Computed values

crystal	symmetry	case	functional	remark	computed band-gap energy [eV]	observed
CsY2TlSe4	P-6m2	-	r2SCAN	-	1.96	-
calcium dioxide	Immm, orthorhombic	-	PBEsol	-	2.00	-
Pd7Cu5	-	(100) film, about 7 Å thick ({10-10} on the underlying hexagonal axes)	LDA	-	0.00	-
YPt3As	I4mm, tetragonal	-	r2SCAN+SOC	-	0.00	-
Pt3NiAl4	P4/mmm, tetragonal	-	MS-B86bl	-	0.00	-
Pd2Ni	I4/mmm	(001) surface, 10.9 Å film	PBEsol+DMFT	-	0.00	-
dimagnesium silicate	Fddd, orthorhombic	(010)-oriented surface, d_slab = 9.3 Å	PBEsol	-	3.75	bulk Mg2SiO4 (forsterite, olivine, Pnma): band gap 8.8 eV (approximate)
PdRh4Pt3Ag4	Cm, monoclinic	-	HSE06	-	0.00	-
Mn4Co3Ni	I4/mmm, tetragonal	(100)-oriented surface, d_slab = 10.0 Å	HSE06	-	0.00	-
IrIn	C2/m, monoclinic	(010)-oriented surface, d_slab = 4.4 Å	HSE06	-	0.00	-
ScHf2N3	P-3m1, trigonal	(10-10)-oriented surface, d_slab = 13.7 Å	PBEsol	-	0.00	-
CoNi3Al3	Imm2, orthorhombic	(100)-oriented surface, d_slab = 6.6 Å	HSE06	-	0.00	-
BaCuSn	P4/nmm, tetragonal	-	r2SCAN	-	0.00	-
ThCd2	P6/mmm, hexagonal	(11-20)-oriented surface, d_slab = 10.0 Å	HISS	-	0.00	-
Hf2NbAl	Cmcm, orthorhombic	(010)-oriented surface, d_slab = 4.9 Å	TM	-	0.00	-
RuCoPbO6	P312, trigonal	(11-20)-oriented surface, d_slab = 5.0 Å	r2SCAN	-	0.60	-
ordered KNaSe0.5Te0.5	P4mm, tetragonal	-	PBEsol	-	1.89	-
BaZn2AlGe	I4mm	(100) surface, 13.3 Å film	HISS+SOC	-	0.00	-
KAg2VO4	I-42m	(100) surface, 14.5 Å film	r2SCAN+D3(BJ)-ATM	-	1.33	-
NaAcTe2	-	(11-20) thin film, ~9 Å thick ({110} of the parent cubic lattice), outermost Ac replaced by Sb	HSE06	-	1.66	-
TaNi2Zn	P4/mmm	-	HSE06	-	0.00	-
ScGeTe	P4/nmm, tetragonal	(100)-oriented surface, d_slab = 17.2 Å	HSEsol	-	0.00	-
TaNb2Co9	R-3m	-	SOGGA	-	0.00	-
TiVCrMn	P4mm	(110) surface, 6.1 Å film	vdW-DF2	doubtful	0.00	-